HfVO4 in R-3m by r²SCAN → V/N 9.7 Å³/atom
InTe in P-6m2, at 1.5 GPa by LDA (remark: doubtful: it includes the strain energy of another functional's geometry) → enthalpy difference with respect to the R3m structure 0.96 meV/atom
MoVN2 in No. 164, +1% uniaxial strain along [0001] by SevenNet-l3i5 (machine-learned potential) → V/N 9.5 Å³/atom
AlP, atomically thin sheet by GGA-PBE (remark: without LO-TO splitting) → highest optical phonon frequency at Γ 524 cm⁻¹